First-principles data

[Hartree-Fock] Sb2ScAlO6 (space group R3m): calculated band gap Eg = 11.57 eV
[DFT-r2SCAN] TiWTa2C4, (100) thin film, about 9 Å thick, with Hf for the outermost Ti: calculated band gap Eg = 0.00 eV
[HISS+SOC] Ca3IrAl3Si2 (space group P-62m), (10-10) surface, 17.8 Å film: calculated band gap Eg = 0.00 eV
[DFT-HSE06] tetragonal NiZr4P(101) (space group P4/mcc), 4.1 Å film: calculated band gap Eg = 0.00 eV
[N12] orthorhombic Ca2CdSbBi(100) (space group Cmc2_1), 9.3 Å film: calculated band gap Eg = 0.31 eV
[DFT-PBEsol] cubic GaZnPdRu(110) (space group F-43m), 8.5 Å film: calculated band gap Eg = 0.00 eV
[DFT-PBEsol] orthorhombic Ga4IrFeY2(110) (space group Amm2), 8.9 Å film (remark: not the ground state): calculated band gap Eg = 0.00 eV
[DFT-HSE06] tetragonal CuAuPt4(110) (space group P4/mmm), 5.9 Å film: calculated band gap Eg = 0.00 eV